Calculated properties

Calculations on LaAgSe2 (P2_1/c, monoclinic) with r2SCAN+rVV10 and r2SCAN yield an electron–LO-phonon coupling constant α_e of 0.927, a binding energy of the electron polaron of 21 meV, an electron-polaron mass m_pol of 0.39 m₀, a Fröhlich coupling constant α for holes of 1.10, a hole polaron binding energy of 25 meV and a hole polaron effective mass of 0.49 m₀.